Computed values

tin monosulfide, two-dimensional structure, -0.75% biaxial strain in its plane by HSE03 -> computed band gap 1.67 eV